First-principles data

Formula  Case  Theory  Remark  Initial-state ΔBE(Zn 1s) vs. the Zn mean in the defect-free film [eV]  Initial-state ΔBE(Zn 1s) vs. the same atom without the defect [eV]
amorphous InGaZnO4 (a-InGaZnO4)  Zn atom (bonded to 4 O; to 5 O without the defect; 2.50 Å from the defect) at an O vacancy (charge 0; the missing O was bonded to 1 In, 1 Ga and 2 Zn; nearest metals Ga at 1.8 Å, In at 2.3 Å, Zn at 2.5 Å, Zn at 2.5 Å and Zn at 3.2 Å)  DFT-r2SCAN  not checked against measurements; a learned potential made the glass; with the core hole its sign may differ  0.22  0.64